An O vacancy holding one H (charge 0; as H on metal; the missing O was bonded to 1 Ga and 2 Zn; nearest metals Zn at 1.9 Å, Ga at 1.9 Å, Zn at 2.2 Å, Ga at 2.8 Å and Zn at 2.9 Å) in amorphous form of InGaZnO$_{4}$ was studied in r2SCAN meta-GGA (remark: not checked against measurements; a learned potential made the glass; the structure isn't a minimum in HSE06; this form is never the stable one in HSE06), where its overall ESR hyperfine broadening from In, Ga and H nuclei (standard deviation σ) equals 36.0 mT, its rms width of the whole ESR spectrum from In, Ga and H hyperfine coupling with the dominant nucleus omitted equals 9.3 mT and its fractional spin participation ratio in a supercell of approximately 170 atoms equals 0.047.